{"compound": "ScGe", "space_group": "Cmcm", "system": "(001) surface, ending in ScGe over ScGe", "method": "r2SCAN", "surface energy σ [J m-2]": 1.26}
{"compound": "ω-FeCu2Al7", "system": "(100) facet, top layer Cu, then 2 Al", "method": "r2SCAN", "surface energy σ [J m-2]": 1.76}
{"compound": "hexagonal lanthanum monoiodide (LaI)", "space_group": "P6_3/mmc, no. 194", "system": "(0001) facet, top layer half a plane of I, then La", "method": "r²SCAN+rVV10", "surface energy σ [J m-2]": 0.66}
{"compound": "orthorhombic Li2 O6 Sn1 Te1", "space_group": "Pnn2, no. 34", "system": "(010) facet, top layer O, then 2 O", "method": "r2SCAN", "surface energy σ [J m-2]": 1.49}
{"compound": "monoclinic In1 Pt1", "space_group": "C2/m, no. 12", "system": "(010) facet, top layer In1 Pt1, then In1 Pt1", "method": "r2SCAN", "surface energy σ [J m-2]": 1.09}
{"compound": "orthorhombic barium hexafluorozirconate (BaZrF6)", "space_group": "Cmme, no. 67", "system": "(110) facet, top layer 2 F, then F", "method": "r2SCAN", "surface energy σ [J m-2]": 0.38}
{"compound": "tetragonal Au4 Cr1", "space_group": "I4/m, no. 87", "system": "(110) facet, top layer Au, then Au and Cr", "method": "r2SCAN", "surface energy σ [J m-2]": 1.24}
{"compound": "hexagonal Ca1 Si1 Zn1", "space_group": "P6_3/mmc, no. 194", "system": "(10-10) facet, top layer half a plane of Ca, then ZnSi", "method": "r2SCAN", "surface energy σ [J m-2]": 1.38}
{"compound": "triclinic F3 O1 Sb1", "space_group": "P-1, no. 2", "system": "(001) facet, top layer F, then F", "method": "r²SCAN+rVV10", "surface energy σ [J m-2]": 0.28}
{"compound": "tetragonal Ge1 O4 Ti1", "space_group": "I-4m2, no. 119", "system": "(112) facet, top layer 2 O, then TiGe", "method": "r2SCAN", "surface energy σ [J m-2]": 1.07}
{"compound": "triclinic Ba2 Cr1 Cu2 F12", "space_group": "P-1, no. 2", "system": "(001) facet, top layer F, then F", "method": "r2SCAN", "surface energy σ [J m-2]": 0.60}
{"compound": "orthorhombic Ca1 Ir2 O6", "space_group": "Pnma, no. 62", "system": "(010) facet, top layer half a plane of CaO2, then O", "method": "r2SCAN", "surface energy σ [J m-2]": 1.19}
{"compound": "tetragonal chromium dihydride (CrH2)", "space_group": "I4/mmm, no. 139", "system": "(101) facet, top layer H, then Cr", "method": "r2SCAN", "surface energy σ [J m-2]": 0.67}
{"compound": "UPtAl", "space_group": "P-62m", "system": "(10-10) surface, ending in U over Pt", "method": "r2SCAN", "surface energy σ [J m-2]": 1.53}
{"compound": "Tl3B3S10", "space_group": "P-1", "system": "(101) surface, ending in Tl over 2 Tl", "method": "r2SCAN", "surface energy σ [J m-2]": 0.10}
{"compound": "orthorhombic Cu1 Sn2 Sr1", "space_group": "Cmcm, no. 63", "system": "(001) facet, top layer Cu1 Sn2 Sr1, then Cu1 Sn2 Sr1", "method": "r2SCAN", "surface energy σ [J m-2]": 0.72}
{"compound": "ScCrC2", "space_group": "P63/mmc", "system": "(0001) surface, ending in half a plane of Sc over C", "method": "r2SCAN", "surface energy σ [J m-2]": 2.61}
{"compound": "zinc blende magnesium sulfide", "system": "(100) facet, top layer half a plane of Mg, then S", "method": "r2SCAN", "surface energy σ [J m-2]": 1.11}
{"compound": "V2Pd3", "space_group": "I4/mmm", "system": "(103) surface, ending in Pd over V, Pd and V", "method": "r2SCAN", "surface energy σ [J m-2]": 1.92}
{"compound": "orthorhombic Ca2 O4 Ti1", "space_group": "Fddd, no. 70", "system": "(111) facet, top layer Ca, then O", "method": "r2SCAN", "surface energy σ [J m-2]": 0.74}
{"compound": "TbIrIn", "space_group": "P-62m", "system": "(10-10) surface, ending in Tb over Ir", "method": "r2SCAN", "surface energy σ [J m-2]": 1.37}
{"compound": "Ruddlesden-Popper Ba3Zr2S7", "space_group": "I4/mmm, no. 139", "system": "(001) facet, top layer S, then Ba", "method": "r²SCAN+rVV10", "surface energy σ [J m-2]": 0.47}
{"compound": "Cr2Te3", "space_group": "P-31c", "system": "(0001) surface, ending in half a plane of Cr over 3 Te", "method": "r2SCAN", "surface energy σ [J m-2]": 0.43}
{"compound": "trigonal Ag1 S2 Sc1", "space_group": "P-3m1, no. 164", "system": "(10-12) facet, top layer S, then AgSc", "method": "r2SCAN", "surface energy σ [J m-2]": 0.51}
{"compound": "orthorhombic calcium tetraborate (CaB4O7)", "space_group": "Pmn2_1, no. 31", "system": "(110) facet, top layer BO, then 2 O", "method": "r2SCAN", "surface energy σ [J m-2]": 1.03}
{"compound": "vacancy-ordered double perovskite cesium hexachlorostannate", "system": "(111) facet, top layer CsCl3, then Sn", "method": "r²SCAN+rVV10", "surface energy σ [J m-2]": 0.16}
{"compound": "C14 Laves phase TbTc2", "system": "(0001) facet, top layer half a plane of Tc, then Tb", "method": "r2SCAN", "surface energy σ [J m-2]": 1.81}
{"compound": "orthorhombic Hf2 N4 Zr1", "space_group": "Cmcm, no. 63", "system": "(130) facet, top layer N, then Zr", "method": "r2SCAN", "surface energy σ [J m-2]": 1.77}
{"compound": "Pb2MoO5", "space_group": "C2/m", "system": "(11-1) surface, ending in Pb over O", "method": "r2SCAN", "surface energy σ [J m-2]": 0.25}
{"compound": "triclinic Ge2 Na4 Se5", "space_group": "P-1, no. 2", "system": "(100) facet, top layer half a plane of Na, then Se and Na", "method": "r²SCAN+rVV10", "surface energy σ [J m-2]": 0.35}
{"compound": "monoclinic barium trimolybdate (BaMo3O10)", "space_group": "P2_1/c, no. 14", "system": "(001) facet, top layer O, then O and Ba", "method": "r2SCAN", "surface energy σ [J m-2]": 0.37}
{"compound": "monoclinic As2 Hf1 O8 Sr1", "space_group": "C2/m, no. 12", "system": "(11-2) facet, top layer O, then O and O", "method": "r2SCAN", "surface energy σ [J m-2]": 0.66}